First-principles data

When a suspended (111)-oriented film, 0.71 nm in thickness, of Au (space group Fm-3m, #225) (3 atomic layers thick, top surface covered by an ordered fluorine overlayer at 6.8 atoms nm⁻²) is calculated with r2SCAN meta-GGA, the density of states at the Fermi level (per atom of the conductor) is 0.270 states/(eV atom).
When a random distribution of Mg on the Cu sublattice of Cu (space group Fm-3m, #225) (c = 5.8/100 per lattice site) is calculated with DFT (PBEsol), the density of states at the Fermi level is 0.29 states/(eV atom).
When a suspended (0001)-oriented film, 0.71 nm in thickness, of WC (space group P-6m2, #187) (5-atomic-layer slab, W termination on both surfaces, ordered O overlayer adsorbed on the upper one at a coverage of 6.8 atoms/nm²) is calculated with PBEsol + non-self-consistent spin-orbit coupling on rescaled r²SCAN geometries, the density of states at the Fermi level (per atom of the conductor) is 0.314 states/(eV atom).
When a suspended (100)-oriented film, 3.08 nm in thickness, of TaN (space group Fm-3m, #225) (14-layer slab) is calculated with PBEsol + non-self-consistent spin-orbit coupling on rescaled r²SCAN geometries (remark: partly reconstructed from the ideal cut), the density of states at the Fermi level is 0.389 states/(eV atom).
We ran DFT (PBEsol) on randomly placed Br atoms on Ru sites in Ru (space group P63/mmc) (6.2 per 100 lattice sites) and found that its density of states at the Fermi level is 0.86 states/(eV atom).
We ran RPBE on rescaled r²SCAN geometries on a freestanding [110]-oriented nanowire, 0.48 nm in diameter, of OsSi (space group Pm-3m, #221) (6-atom Os<sub>3</sub>Si<sub>3</sub> repeat unit) (remark: partly reconstructed from the ideal cut) and found that its density of states at the Fermi level (broadened, with the Fermi level inside its gap) is 0.378 states/(eV atom).
We ran DFT (PBEsol) on a random distribution of Ir on the Ni sublattice of NiAl (space group Pm-3m, #221) (6% of Ni sites, equivalent to 2.8 per 100 total lattice sites) and found that its density of states at the Fermi level is 0.41 states/(eV atom).
We ran RPBE on rescaled r²SCAN geometries on a suspended (101)-oriented film, 2.96 nm in thickness, of Al<sub>3</sub>Hf (space group I4/mmm, #139) (D022, 33 layers thick, both faces Al-terminated, termination plane 0.90 Å over the next Al layer) (remark: partly reconstructed from the ideal cut) and found that its density of states at the Fermi level is 0.308 states/(eV atom).
We ran r2SCAN meta-GGA on a suspended (10-10)-oriented film, 0.76 nm in thickness, of Ti (space group P6<sub>3</sub>/mmc, #194) (6 atomic layers, Ti termination top and bottom, bulk-truncated d<sub>12</sub> = 0.85 Å) (remark: a lower magnetic state may have been missed; the relaxation wasn't fully converged; magnetic here, unlike the bulk, perhaps spuriously; functionals differ widely on its moments) and found that its density of states at the Fermi level is 0.980 states/(eV atom).
When a random distribution of F on the N sublattice of HfN (space group Fm-3m, #225) (6% of N sites, equivalent to 2.9 per 100 total lattice sites) is calculated with LDA on PBEsol geometries, the density of states at the Fermi level is 0.31 states/(eV atom).
We ran r²SCAN on PBEsol geometries on a random distribution of N on the Rh sublattice of RhSi (space group Pnma, #62) (12% of Rh sites, equivalent to 6.0 per 100 total lattice sites) (remark: many defects may have changed form on relaxing) and found that its density of states at the Fermi level is 0.29 states/(eV atom).
When a freestanding [100]-oriented nanowire, 0.45 nm in diameter, of Pt<sub>2</sub>Si (space group I4/mmm, #139) (4-atom Pt<sub>2</sub>Si<sub>2</sub> repeat unit) is calculated with RPBE on rescaled r²SCAN geometries, the density of states at the Fermi level (broadened, with the Fermi level inside its gap) is 0.105 states/(eV atom).
When a random distribution of Zr on the Al sublattice of Zr<sub>4</sub>Al<sub>3</sub> (space group P6/mmm, #191) (14% of Al sites, equivalent to 6.2 per 100 total lattice sites) is calculated with DFT (PBEsol), the density of states at the Fermi level is 0.79 states/(eV atom).
We ran RPBE on rescaled r²SCAN geometries on a suspended (10-11)-oriented film, 1.13 nm in thickness, of NbSi<sub>2</sub> (space group P6<sub>2</sub>22, #180) (29-layer slab, Si-terminated on both sides, outermost Si–Si interlayer spacing 0.67 Å before relaxation) (remark: partly reconstructed from the ideal cut) and found that its density of states at the Fermi level is 0.354 states/(eV atom).
When a random distribution of Ar on the Ru sublattice of RuAl (space group Pm-3m, #221) (6% of Ru sites, equivalent to 2.8 per 100 total lattice sites) is calculated with r²SCAN on PBEsol geometries, the density of states at the Fermi level is 0.70 states/(eV atom).
When a suspended (11-20)-oriented film, 0.65 nm in thickness, of MoP (space group P-6m2, #187) (4 atomic layers thick, top surface covered by an ordered chlorine overlayer at 5.6 atoms nm⁻²) is calculated with RPBE on rescaled r²SCAN geometries (remark: functionals differ widely on its moments), the density of states at the Fermi level (per atom of the conductor) is 0.879 states/(eV atom).
We ran r2SCAN meta-GGA on a freestanding [100]-oriented nanowire, 0.96 nm in diameter, of AuAl<sub>2</sub> (space group Fm-3m, #225) (24-atom Al<sub>16</sub>Au<sub>8</sub> repeat unit) and found that its density of states at the Fermi level is 0.314 states/(eV atom).
We ran DFT (PBEsol) on a random distribution of Hf on the Si sublattice of NiSi (space group Pnma, #62) (6% of Si sites, equivalent to 3.1 per 100 total lattice sites) (remark: many defects may have changed form on relaxing) and found that its density of states at the Fermi level is 0.30 states/(eV atom).
When a random distribution of Cu on the Al sublattice of Cu<sub>2</sub>Al<sub>3</sub> (space group P-3m1, #164) (10% of Al sites, equivalent to 6.0 per 100 total lattice sites) is calculated with DFT (PBEsol), the density of states at the Fermi level is 0.25 states/(eV atom).
We ran PBEsol on rescaled r²SCAN geometries on a freestanding [2-1-10]-oriented nanowire, 0.96 nm in diameter, of Pd<sub>2</sub>Si (space group P-62m, #189) (33-atom Pd<sub>22</sub>Si<sub>11</sub> repeat unit) (remark: partly reconstructed from the ideal cut) and found that its density of states at the Fermi level is 0.832 states/(eV atom).
We ran DFT (PBEsol) on randomly placed Sb atoms on Ir sites in Ir (space group Fm-3m) (2.9 per 100 lattice sites) and found that its density of states at the Fermi level is 0.89 states/(eV atom).
When a suspended (100)-oriented film, 0.67 nm in thickness, of NbP (space group I4<sub>1</sub>md, #109) (4 atomic layers thick, top surface covered by an ordered oxygen overlayer at 2.6 atoms nm⁻²) is calculated with PBEsol + non-self-consistent spin-orbit coupling on rescaled r²SCAN geometries (remark: functionals differ widely on its moments), the density of states at the Fermi level (per atom of the conductor) is 0.499 states/(eV atom).
When randomly placed Sn atoms on W sites in W (space group Im-3m) (6.0 per 100 lattice sites) is calculated with r²SCAN on PBEsol geometries, the density of states at the Fermi level is 0.37 states/(eV atom).
We ran RPBE on rescaled r²SCAN geometries on a suspended (100)-oriented film, 1.1 nm in thickness, of CuAl<sub>2</sub> (space group I4/mcm, #140) (11-atomic-layer slab with two Al-terminated surfaces, each cleaved 1.09 Å above the underlying Al layer, top side carrying an ordered N adlayer of 3.5 × 10¹⁴ atoms/cm²) (remark: partly reconstructed from the ideal cut) and found that its density of states at the Fermi level (per atom of the conductor) is 0.541 states/(eV atom).
When a suspended (0001)-oriented film, 0.89 nm in thickness, of Re (space group P6<sub>3</sub>/mmc, #194) (4-layer slab) is calculated with r2SCAN meta-GGA, the density of states at the Fermi level is 0.563 states/(eV atom).
We ran r2SCAN meta-GGA on a suspended (001)-oriented film, 1.75 nm in thickness, of TiSi (space group Pnma, #62) (28-atomic-layer slab, Si/Ti termination on both sides, each cut 1.13 Å above the adjacent Si/Ti layer) and found that its density of states at the Fermi level is 0.429 states/(eV atom).
We ran DFT (PBEsol) on randomly placed Si vacancies in Ti5Si3 (space group P63/mcm) (6.2 per 100 lattice sites, or 17% of the Si sites, begun with parallel moments) (remark: relaxed without spin) and found that its density of states at the Fermi level is 0.86 states/(eV atom).
When a freestanding [001]-oriented nanowire, 1.06 nm in diameter, of Al<sub>3</sub>Ti (space group I4/mmm, #139) (D022, Al<sub>36</sub>Ti<sub>12</sub> per repeat unit, i.e. 48 atoms) is calculated with PBEsol on rescaled r²SCAN geometries (remark: partly reconstructed from the ideal cut; functionals differ widely on its moments), the density of states at the Fermi level is 0.575 states/(eV atom).
We ran RPBE on rescaled r²SCAN geometries on a suspended (110)-oriented film, 3.99 nm in thickness, of Nb (space group Im-3m, #229) (17-layer slab) (remark: a lower magnetic state may have been missed) and found that its density of states at the Fermi level is 1.49 states/(eV atom).
We ran LDA on PBEsol geometries on disorder due to antisite defects in Zr<sub>3</sub>Al (space group Pm-3m, #221) (long-range atomic order 0.00, ordered limit 1, random limit 0) (remark: a cell changed shape, which a film might not allow) and found that its density of states at the Fermi level is 1.1 states/(eV atom) and its energy above the perfect crystal is 0.151 eV/atom.
When a random distribution of F on the N sublattice of TiN (space group Fm-3m, #225) (24% of N sites, equivalent to 12.0 per 100 total lattice sites) is calculated with r²SCAN on PBEsol geometries, the density of states at the Fermi level is 0.46 states/(eV atom).
When a suspended (112)-oriented film, 0.68 nm in thickness, of NbAs (space group I4<sub>1</sub>md, #109) (thickness: 6 atomic layers, termination: asymmetric (Nb on top), adsorbate: H (ordered, top side only), coverage: 3.2 atoms/nm²) is calculated with r2SCAN meta-GGA (remark: magnetic here, unlike the bulk, perhaps spuriously; functionals differ widely on its moments), the density of states at the Fermi level (per atom of the conductor, broadened, with the Fermi level inside its gap) is 0.0726 states/(eV atom).